Simulation summary

According to GGA-PBEsol, LiCdAlTe3 in Cm, #8 has a static dielectric constant κ of 9.6.